Computed values

r2SCAN+rVV10 predicts that BiIrSe [P-3m1] has a ΔHf of -0.01 eV per atom.
r2SCAN+rVV10 gives RbLiSe [P4/nmm] a D_calc of 3.65 g cm⁻³, a formation energy with respect to competing phases of -52 meV per atom and a cohesive energy Ec of 3.11 eV per atom.
r²SCAN gives Tc3Rh [P63/mmc] a net magnetic moment μ of 0.00 μB/atom.
r2SCAN+rVV10 gives Rb2RuTaO6 [Imm2] a current spin polarization P (maximized over direction) of 0.0 %, a maximum altermagnetic splitting ΔE_max of 0.00 eV, a mean altermagnetic spin-splitting energy ⟨ΔE⟩ of 0.000 eV and an energy gain of the most stable altermagnetic configuration over the lowest non-altermagnetic one of -6.1 meV per magnetic atom.
r2SCAN+rVV10 predicts that Li6OF4 [R-3m] has a ΔHf of -2.84 eV per atom.
r2SCAN+rVV10 predicts that TlSbO3 [P63mc] has a net magnetic moment μ of 0.00 μB/atom.
r²SCAN predicts that ThCo3Cu2 [P6/mmm] has an average volume per atom of 14.5 Å^3/atom.
r²SCAN gives NaIrGe4 [I4/mcm] (no spin) a bulk modulus K of 45 GPa.